First-principles data

Ta5NbC6 in P-62m / PET-OMAD-S (machine-learned potential) / bulk modulus B 277 GPa
MgSc3N in Pm-3m / GGA-PBEsol / bulk modulus B 96 GPa
WV2B6 in P6/mmm / PET-OMAD-S (machine-learned potential) / bulk modulus B 272 GPa
Pb3CdS4 in C2/m / GGA-PBEsol / bulk modulus B 63 GPa
GePb3C3Sn in Amm2 / GGA-PBEsol / bulk modulus B 77 GPa
CaAl2SnO6 in R3 / MACE-MPA-0 (machine-learned potential) / bulk modulus B 157 GPa
Sc4Al3N7 in R3m / PET-OMat-S (machine-learned potential) / bulk modulus B 213 GPa
VRuPdAu in Pmmm / GGA-PBEsol / bulk modulus B 236 GPa